{"formula": "hexagonal BaNi2Al9", "sg": "P6/mmm, hexagonal", "case": "r2SCAN lattice parameters and atomic positions", "xc": "PBEsol", "ρ₀λ product along a (constant mean free path approximation) [×10⁻¹⁶ Ω m²]": 19.9, "resistivity–mean free path product for transport along c, constant-λ approximation [×10⁻¹⁶ Ω m²]": 16.3, "resistivity-mean free path product ρλ in the constant-λ approximation (from the orientationally averaged conductivity) [×10⁻¹⁶ Ω m²]": 18.6}
{"formula": "180°-twisted HfS2 bilayer with AbC CbA stacking", "case": "4 GPa out-of-plane compression, bottom-to-top site notation, anions capitalized", "xc": "rev-vdW-DF2", "remark": "not checked against measurements; sensitive to the choice of valence shells", "enthalpy relative to the AbC AcB stacking configuration [meV per unit cell]": 183.23, "vertical separation between the closest atomic planes of neighboring layers [Å]": 3.099}
{"formula": "amorphous indium zinc oxide with an atomic In:Zn ratio of 2:1", "case": "In atom (bonded to 6 O; 3.68 Å from the defect) at an O vacancy (charge +2; the missing O was bonded to 3 In; nearest metals In at 2.2 Å, In at 2.4 Å, In at 2.6 Å, In at 3.2 Å and Zn at 3.3 Å)", "xc": "HSE06 on r²SCAN geometries", "remark": "such values missed their lab check, which had only other elements; a learned potential made the glass", "¹¹⁵In quadrupole coupling C_Q (eQV_zz/h) [MHz]": -191}
{"formula": "4H-SiC", "case": "silicon on the carbon site, 4H polytype, charge 0, on the C site with 4 Si at 1.89 Å, atom: Si with 4 C at 1.90 Å, 3.2 Å from the defect", "xc": "HSE06 ΔSCF on r²SCAN geometries", "remark": "such values missed their lab check; the frozen core may make Si's shifts 10 to 20% too large", "Si 2p core-level shift relative to the same site in the perfect crystal [eV]": 0.13, "ΔEB(Si 2p) relative to the perfect-crystal Si site average [eV]": 0.11}
{"formula": "rutile SnO2", "sg": "P42/mnm, tetragonal", "case": "molybdenum interstitial", "xc": "r²SCAN with HSE06 band edges", "remark": "a lower state may be missing; the guest may have taken a host atom's site; a further charge may be stable", "most positive thermodynamically stable charge state [e]": 6}
{"formula": "beta-Si3N4", "sg": "P63/m", "case": "C on Si's site, charge +1, spin 1/2, about Cs symmetry, nucleus: C with 3 N at 1.37 to 1.40 Å, part of the defect, 2.51 Å from the atom with the most spin", "xc": "HSE06", "principal ¹³C hyperfine coupling constant of smallest magnitude [MHz]": -0.36, "¹³C hyperfine tensor eigenvalue with the second-largest absolute value [MHz]": -0.70, "largest-magnitude principal component of the carbon-13 HFC tensor [MHz]": 1.98, "part of the ¹³C hyperfine constant a_iso due to core-electron spin polarization [MHz]": -0.07}
{"formula": "rearranged form of bare C54-TiSi2(001), after adsorbing 23.0 H per nm²", "case": "reaction 1/2 H2(g) → H(surface), surface area of 1.57 nm² per cell", "xc": "rev-vdW-DF2//r²SCAN+rVV10", "remark": "not checked against measurements; a rebuilt layer, which a real surface needn't reach", "average reaction energy from zero to this coverage [eV]": -0.11, "ΔEr averaged over the coverage interval starting at 15.3 nm⁻² and ending at this coverage [eV]": -0.03}
{"formula": "HCl on rutile TiO2(110) with a chlorinated surface of 2.6 terminal and 2.6 bridging Cl per nm²", "case": "molecular adsorption, coverage 0.87 nm⁻²", "xc": "r²SCAN+rVV10", "remark": "not checked against measurements; depends on the slab's thickness", "adsorption energy, negative when adsorption is favourable [eV]": -0.68}
{"formula": "a-Al2O3 functionalized with OH at 7.2 groups/nm²", "case": "intact adsorbed iPrOH, coverage 0.90 × 10¹⁴ cm⁻²", "xc": "r²SCAN on r²SCAN+rVV10 geometries", "remark": "one small patch, and a learned potential made the glass; the surface is metastable, as it has a lower form", "vacuum level with the adsorbate relative to that of the adsorbate-free surface [eV]": -0.75}
{"formula": "CH3NH(a) → CH2NH(a) + H(a) on the (110) face of CsCl-prototype RuSi terminated by both Ru and Si", "xc": "harmonic transition-state theory on r²SCAN+rVV10//rev-vdW-DF2", "remark": "the same calculation in rev-vdW-DF2 missed its lab check on barriers", "log₁₀ of the forward rate constant kf (s⁻¹) at 200 °C": 4.4, "log₁₀ of the forward rate constant kf (s⁻¹) at 300 °C": 5.8, "log₁₀ of the forward rate constant kf (s⁻¹) at 400 °C": 6.8, "lg(k_rev/s⁻¹) at 300 °C, site-normalised, unit coverages": 8.3}
{"formula": "outward diffusion of C at the Al-terminated RuAl(100) surface", "case": "1.4 C atoms/nm², from its most stable site 2.15 to 4.3 Å deep to that up to 2.15 Å deep", "xc": "rev-vdW-DF2", "remark": "not checked against measurements", "Ea (overall, without ZPE) [eV]": 2.08, "zero-point energy correction to the barrier [eV]": -0.04, "ν0(300 °C) [s⁻¹]": 9.3e+12}
{"formula": "decomposition of *CHC to *CH and *C on N-modified Ru(0001) (N adatom coverage 3.9 nm⁻²)", "case": "in-plane cell area 1.02 nm²", "xc": "harmonic transition-state theory on rev-vdW-DF2", "remark": "this method missed its lab check on clean surfaces' barriers; the layer rearranges into a higher form than its reference, and a lower one may exist; the search may have missed a lower arrangement of the layer", "log₁₀ of the forward rate constant kf (s⁻¹) at 200 °C": 0.4, "log₁₀ of the forward rate constant kf (s⁻¹) at 300 °C": 2.6, "log₁₀ of the forward rate constant kf (s⁻¹) at 400 °C": 4.1, "lg(k_rev/s⁻¹) at 300 °C, site-normalised, unit coverages": 5.3}
{"formula": "gas-phase dissociative ionization e⁻ + MoO2(Me-amd)2 → MoO(Me-amd)2 + O⁺ + 2 e⁻", "case": "Me-amd: N,N'-dimethylacetamidinato", "xc": "PBE0-D3(BJ)//ωB97X-D3(BJ)", "remark": "not checked against measurements", "thermodynamic threshold energy at 0 K [eV]": 18.75}
{"formula": "polar orthorhombic (Pca21) ZrO2 with Y on 6.25% of the cation sites and Nb on 6.25% of the cation sites", "case": "(001) film at +2% biaxial strain, one quasi-random Zr28Y2Nb2O64 cell", "xc": "r²SCAN+rVV10", "remark": "not checked against measurements", "a-axis lattice parameter [Å]": 5.381, "lattice parameter b [Å]": 5.170, "lattice constant c [Å]": 5.036}
{"formula": "clean Ge(001)-2×1, strained by −3.0% in its plane", "case": "reaction SiH3CH3(g) → SiH2CH3* + H* (dissociative adsorption) at the two atoms of one dimer (bare Ge and bare Ge), 2.41 nm² cell", "xc": "RPBE//r²SCAN+rVV10", "remark": "r2SCAN+rVV10 missed its lab check on barriers", "Ea from the adsorbed state [eV]": 0.67, "TS energy vs. separated reactants [eV]": 0.87, "Ea,rev [eV]": 1.60, "energetic span of the reaction path (largest rise from any state to a later one) [eV]": 0.87}
{"formula": "pristine Ag(111)", "case": "ordered monolayer of the phosphonic acid C12H27O3P (R-PO(OH)2 → RPO3H* + ½ H2, R = dodecyl), grafting density 3.47 molecules/nm², 1 per simulation cell", "xc": "rev-vdW-DF2", "remark": "this kind of calculation missed its lab check", "coating thickness t (highest atom of the surface before coating to highest atom of the monolayer, H ignored) [Å]": 12.4}